With ωB97M-V/SMD//B3LYP-D4 with no outer waters, we obtain for aqueous [Sb(C6H4O2)(OH)2]⁻ (seesaw, singlet, ligand bound by 2 phenolic O; ligand, in any protonation state: catecholate) a lowest Wiberg bond order from Sb to the ligand's phenolic O of 0.39, a highest Wiberg bond order from Sb to the ligand's phenolic O of 0.56, a Sb–OH Wiberg bond index (min) of 0.58 and a maximum Sb–OH Wiberg bond index of 0.65.